DFT results

formula	space group	system	method	remark	result
CuAgCdSiTe₄	No. 82	-	PBEsol	-	formation energy per atom -0.13 eV/atom
TiRhNi₂	No. 139	-	PBEsol	-	minimum optical phonon frequency ω_min at the Γ point (imaginary modes negative) 172.6 cm^-1
cubic perovskite CsHgF₃	-	biaxially strained by -3.6% in the (111) plane	PET-OMat-S (machine-learned potential)	-	strain-induced change in total energy 9.693 meV atom⁻¹; average in-plane normal stress (+ tensile, − compressive) -2.097 GPa
Li₂CdI₄	No. 111	biaxially strained by -1.2% in the (001) plane	r2SCAN	-	strain-induced change in total energy 0.377 meV atom⁻¹; average in-plane normal stress (+ tensile, − compressive) -0.140 GPa
HfSn₃S₄Se₄	No. 156	-	r2SCAN+D3(BJ)	-	minimum optical phonon frequency ω_min at the Γ point (imaginary modes negative) 56.81 cm^-1
Cs₅HBr₄	No. 12	-	PBEsol	-	incompressibility 11 GPa
RuPdSi2	Pmc21	-	PET-OMat-S (machine-learned potential)	-	Voigt–Reuss–Hill shear modulus 92.30 GPa; Hill-averaged Young's modulus 236.7 GPa; Poisson's ratio (Voigt–Reuss–Hill average) 0.282; polycrystalline longitudinal elastic wave velocity vl 6.288 km s⁻¹; transverse acoustic velocity vT in polycrystalline form 3.463 km s⁻¹; θD from elastic constants 474.3 K
TiAuGa	No. 216	-	DD-r2SCANH	-	computed bandgap 0.90 eV
AlB2-type ScB₂	-	uniaxial strain ∥ [0001]: +3%	r2SCAN	without LO-TO splitting	top zone-centre optical mode 764 cm^-1
NaB₂NbO₆	No. 148	-	N12	without LO-TO splitting	top zone-centre optical mode 1245 cm^-1
HfZnGa₂	No. 12	-	HSE06	-	N(E) within ~0.4 eV of EF 0.230 states/eV per atom
Pb2Sn2SSe3	Pmm2	-	BEEF-vdW	without LO-TO splitting	top zone-centre optical mode 185 cm^-1
MgScSi2	P4/mmm	on the lattice of MgScGe2	r2SCAN	-	minimum optical phonon frequency ω_min at the Γ point (imaginary modes negative) 122.0 cm^-1
Al₃NAs₂	No. 119	biaxially strained by +3% in the (001) plane	PBEsol	-	minimum optical phonon frequency ω_min at the Γ point (imaginary modes negative) 83.91 cm^-1; lattice thermal conductivity (κxx + κyy + κzz)/3 at 300 K 13.77 W m-1 K-1; 300 K lattice thermal conductivity (LTC) transverse to the c axis 15.91 W m-1 K-1; isotropic average of the lattice thermal conductivity tensor at 300 K in the absence of isotopic disorder 13.77 W m-1 K-1
Zr₃Nb₂MoN₆	No. 156	-	r2SCAN+SOC	-	N(E) within ~0.4 eV of EF 0.386 states/eV per atom
LuTa₂Ge₂	No. 139	-	LDA	-	formation energy per atom -0.50 eV/atom
ordered Mg₀.₂₅Cd₀.₂₅Hg₀.₅Te	No. 111	-	PBEsol	-	C33 50.14 GPa; C44 18.52 GPa; Poisson's ratio (Voigt–Reuss–Hill average) 0.351; polycrystalline longitudinal elastic wave velocity vl 3.011 km s⁻¹; transverse acoustic velocity vT in polycrystalline form 1.444 km s⁻¹; θD from elastic constants 149.0 K
In₂GaN₃	No. 164	biaxially strained by +1% in the (0001) plane	LDA	-	computed smallest direct gap 0.591 eV
BaSnF₆	No. 166	uniaxial strain ∥ [112̄0]: +2%	DD-RSH-CAM+SOC	-	computed bandgap 11.88 eV
AsS2	C2/m	-	r2SCAN+D3(BJ)	-	D_calc 3.726 g/cm³; average nearest-neighbour interatomic distance 2.169 Å; cell length a 13.27 Å; unit-cell edge length b 3.695 Å; c-axis length 5.360 Å; ∠(a, c) of the conventional cell 109.4 deg
CsZnSb	No. 187	-	HSE06	-	computed bandgap 1.03 eV
ordered Zn₀.₅Hg₀.₅S₀.₂₅Se₀.₇₅	No. 156	-	MACE-MPA-0 (machine-learned potential)	without LO-TO splitting	top zone-centre optical mode 284 cm^-1
In₄AlN₂Sb₃	No. 160	-	r2SCAN	-	average volume per atom 25.2 Å³/atom
Mg₂ScPd₃	No. 123	uniaxial strain ∥ [110]: +1.5%	r2SCAN+SOC	-	N(E) within ~0.2 eV of EF 0.423 states/eV per atom; strain-induced change in total energy 1.457 meV atom⁻¹; σ_uniaxial (tensile > 0) 1.681 GPa
Ba₃LaO₄	No. 12	biaxially strained by -3% in the (001) plane	r2SCAN	-	average volume per atom 19.2 Å³/atom
YAgSe2	C2/m	+0.5% biaxial strain in the (010) plane	r2SCAN	-	minimum optical phonon frequency ω_min at the Γ point (imaginary modes negative) 45.81 cm^-1; average high-frequency dielectric constant 6.913; isotropically averaged refractive index n(λ → ∞) 2.629
alpha-Ti	No. 194	+2.4% biaxial strain in (101̄0), no Poisson relaxation	EAM (force field)	-	minimum optical phonon frequency ω_min at the Γ point (imaginary modes negative) 141.2 cm^-1
CaAl2Te4	I422	-	rev-vdW-DF2	-	conduction-band effective mass 0.28 m_e
RbAuF₆	No. 148	-	PBEsol	-	formation energy per atom -1.56 eV/atom
ordered Hf₀.₅Zr₀.₅O₂	No. 119	under 2.5 GPa	r2SCAN	without LO-TO splitting	top zone-centre optical mode 658 cm^-1
BaCaGa	No. 129	-	PBEsol	-	minimum optical phonon frequency ω_min at the Γ point (imaginary modes negative) 34.95 cm^-1; basal-plane resistivity due to electron-phonon scattering at 300 K 28.41 micro-ohm cm; phonon-limited resistivity along the c axis at 300 K 87.73 micro-ohm cm; electron-phonon coupling constant λ 0.365; average distance an electron travels between collisions at 300 K 5.699 nm
rock-salt ZrC	Fm-3m	+1.5% biaxial strain in the (110) plane	HSE06	-	N(E) within ~0.2 eV of EF 0.105 states/eV per atom; strain-induced change in total energy 9.567 meV atom⁻¹; average in-plane normal stress (+ tensile, − compressive) 7.711 GPa